Calculated properties

PET-OMAD-S (machine-learned potential) run on Pb₂Sn₂Se₃S (I4/mmm) finished: energy of formation = -0.49 eV/atom
DFT (LDA) run on Al2TeSe (R3m) (remark: doubtful: it includes the strain energy of another functional's geometry) finished: energy of formation = -0.47 eV/atom
DFT (LDA) run on Mo2SeTe3 (Pm), sheet, 1 layer (remark: doubtful: it includes the strain energy of another functional's geometry) finished: energy of formation = -0.27 eV/atom
PET-OMat-S (machine-learned potential) run on Cu3TaSe2S2 (Cmm2) finished: energy of formation = -0.58 eV/atom
DFT-PBE run on Ca3Ag3P2As (P-62m) (remark: doubtful: it includes the strain energy of another functional's geometry) finished: energy of formation = -0.78 eV/atom
DFT-PBEsol run on Cd₆S₄TeSe (Cm) finished: energy of formation = -0.45 eV/atom
DFT-PBEsol run on MoWSe₂Te₂ (Pm) (remark: doubtful: it includes the strain energy of another functional's geometry) finished: energy of formation = -0.41 eV/atom
PBEsol+D3(BJ) run on ordered LuSe₀.₇₅S₀.₂₅ (Pm3̄m) (remark: doubtful: it includes the strain energy of another functional's geometry) finished: energy of formation = -1.74 eV/atom